DFT results

Formula  Case  Functional  Remark  Result
amorphous Ga-Zn oxide (Ga:Zn = 1:5)  O atom (bonded to 4 Zn; 3.78 Å from the defect) at interstitial H (charge +1; as a hydroxyl; nearest metals Zn at 2.4 Å, Zn at 2.4 Å, Zn at 2.5 Å, Zn at 2.5 Å and Zn at 2.7 Å)  DFT-r2SCAN  such values missed their lab check; a learned potential made the glass; the sign means little, as η is near 1  ¹⁷O quadrupolar coupling constant C_Q 2.25 MHz; electric-field-gradient (EFG) asymmetry η 0.99
fourth transition state in the aqueous oxidation of the Cd-S bond of Cd(OH)(H2O)2-SH (a cluster model of CdS) by Br2  3 further explicit waters, etchant at 1 mol/L, multistep oxidation; at this point: Cd-O forms and Cd-S breaks  B3LYP-D4/C-PCM  -  r(Cd–S_leaving) 3.195 angstrom; modulus of the imaginary frequency ωi 60 1/cm; forming Cd–O bond distance 2.526 angstrom; angle θ between the incipient bond and the bond to the leaving group (LG) 65 °